Computed values

r²SCAN predicts that an O atom (bonded to 2 In and 2 Zn; 2.69 Å from the defect) at an O vacancy (charge +2; the missing O was bonded to 1 In and 2 Ga; nearest metals Ga at 1.9 Å, Ga at 2.2 Å, In at 2.3 Å, Zn at 2.8 Å and Zn at 2.9 Å) in amorphous InGaZnO4 (remark: such values missed their lab check; a learned potential made the glass) has a quadrupole coupling C_Q of ¹⁷O of -2.98 MHz and a field-gradient asymmetry η of 0.34.

a collision-limit estimate on ωB97M-V//PBE0-D3(BJ) predicts that the gas-phase reaction ScBr3 → ScBr2 + Br (remark: not checked against measurements; unsure, as CCSD(T) disagrees) has a log10 of an upper bound on the high-pressure rate constant in s⁻¹ (200 °C) of -27.9, a log10 of an upper bound on the high-pressure rate constant in s⁻¹ (300 °C) of -20.1 and a log10 of an upper bound on the high-pressure rate constant in s⁻¹ (400 °C) of -14.5.

r2SCAN with HSE06 band edges gives a tin substitutional on lithium in trigonal LiNbO3 (remark: a further charge may be stable) a highest stable charge of 3 e and a lowest stable charge of 1 e.

r2SCAN+rVV10 gives single Na atom on freestanding 1T-SnS2 monolayer with one S vacancy in the top S layer (activated state for permeation through the membrane) a height above the sheet's mid-plane of 2.93 Å, a Bader charge of Na of 0.90 e, a shortest Na-S distance of 2.66 Å and a deformation energy of the sheet of 1.59 eV.

HSE06 gives polar orthorhombic ZrO2 (space group 29) with a cation-site Ti fraction of 12.5% (fully relaxed, one Zr28Ti4O64 special quasirandom structure (SQS), single-domain, x_1 along the long axis and x_3 along P, with P referenced to fluorite) (remark: not checked against measurements; uncertain, as one strain is very soft) a piezoelectric constant d33 of -6.2 pm/V, a piezoelectric constant d31 of -30.1 pm/V, a piezoelectric constant d32 of -3.6 pm/V, a piezoelectric constant d15 of -16.8 pm/V and a piezoelectric constant d24 of 6.3 pm/V.

transition-state theory on ωB97M-V//r2SCAN+rVV10 gives Mo(CO)6 adsorbed on a full inhibitor layer of CF3COOH (bound by CF3COOH + NH2* → C2O2F3* + NH3; 3.4 per nm²), less one molecule per cell, on amorphous Si3N4 with 4.3×10¹⁴ cm⁻² NH2 and 4.3×10¹⁴ cm⁻² NH (A = 1.16 nm² per cell) (remark: not checked against measurements; one patch of a glass that a learned potential made; the slab has a lower form; with estimated vibrations) a Arrhenius activation energy of molecular desorption (250 °C) of 0.61 eV, a log10 of the rate constant of molecular desorption in s⁻¹ (150 °C) of 9.2, a log10 of the rate constant of molecular desorption in s⁻¹ (250 °C) of 10.6 and a log10 of the rate constant of molecular desorption in s⁻¹ (350 °C) of 11.5.

a collision-limit estimate on PBE0-D3(BJ) with Lindemann falloff gives the gas-phase reaction CoH(PF3)4 → Co(PF3)4 + H (remark: not checked against measurements) a log10 of an upper bound on the rate constant in s⁻¹ (300 °C, in 100 Pa of N2) of -7.4.

r2SCAN + transition-state theory predicts that a V_O filled by two H in amorphous In-Ga-Zn-O, In:Ga:Zn = 1:4:1 (site-averaged) (remark: a learned potential made the glass; not checked against measurements) has a log10 of the lowest-barrier hop's rate per second (charge 0, from two H on metals to H2, at 100 °C) of -4.3, a log10 of the lowest-barrier hop's rate per second (charge 0, from two H on metals to H2, at 250 °C) of 0.8 and a log10 of the lowest-barrier hop's rate per second (charge 0, from two H on metals to H2, at 400 °C) of 3.6.

RPBE on r2SCAN geometries predicts that Al substituted at the Ru position in non-crystalline Ru50Ti50 (site-averaged) (remark: not checked against measurements; a learned potential made the glass) has a substitution energy (against bulk Al and bulk Ru) of -0.43 eV.

rev-vdW-DF2 predicts that a bilayer of α-In2Se3 (fourfold side up) on α-In2Se3 (fourfold side down) in AbBcA BaCcB stacking (sites lettered from the bottom, anions in capitals, in an applied vertical field D/ε0, positive upward, atoms held fixed, steps are vacuum above minus below, without the applied field's own drop) (remark: not checked against measurements) has an electrostatic potential step at -2 V/nm of -3463.6 mV, an electrostatic potential step at -1 V/nm of -1715.3 mV, an electrostatic potential step at -0.4 V/nm of -666.8 mV, an electrostatic potential step at 0 V/nm of 32.1 mV, an electrostatic potential step at 0.4 V/nm of 731.0 mV and an electrostatic potential step at 1 V/nm of 1779.4 mV.

RPBE on rescaled rev-vdW-DF2 geometries gives C_Ni in FM Ni(111) (site depth 2.0 Å) (structural relaxation displaces carbon from the site) (remark: the same calculation in rev-vdW-DF2 missed its lab check on pure metals) a substitution energy (C taken from gaseous CH4 minus 2 H2, Ni returned to ferromagnetic solid Ni) of 3.05 eV and a segregation energy (from the like site 4.0 Å deep, negative if this site is favored) of -0.36 eV.

HSE06 predicts that a missing hafnium atom in hafnon (HfSiO4) (net magnetization 0 μB (q = -2), 1 μB (q = -3)) (remark: a lower electronic state was found; one charge is never the lowest (negative U); such values missed their lab check) has a relaxation energy (charge -2, from the geometry of charge -3) of 2.55 eV and a relaxation energy (charge -3, from the geometry of charge -2) of 4.74 eV.

DD-RSH-CAM gives boron in an interstitial position in Si2ON2 [Cmc2_1] (remark: a lower state may be missing; the carriers may be the host's own; a charge may not be stable; the host's gap may be too wide; this method missed its lab check) a transition level above valence band (-2/-3) of 7.07 eV and a transition level below conduction band (-2/-3) of 1.04 eV.

ωB97X-D3(BJ) gives the activated complex in the gas-phase reaction between SiCl(CH3)3 and SiH3OH yielding Si(CH3)3(OSiH3) and HCl (singlet path; second reactant: a molecular model of a lone silanol, in its smallest model; surface modeled: silica) a H-Cl distance (forming bond) of 2.00 Å and a H-Cl Mayer bond order (forming bond) of 0.16.

LDA on r2SCAN geometries gives the coherent twin boundary on (111) in SiC [F-43m] (a rotation twin, with 2×10²⁰ free holes per cm³) (remark: not checked against measurements) a fault energy of -14.1 mJ/m².

HSE06 gives a titanium substitutional on yttrium in rhombohedral YOF [R-3m] (remark: less sure for a partly filled d or f shell; the host's gap may be too narrow; this method missed its lab check) a transition level above valence band (+1/0) of 4.08 eV, a transition level below conduction band (+1/0) of 2.55 eV, a transition level above valence band (0/-1) of 5.11 eV and a transition level below conduction band (0/-1) of 1.52 eV.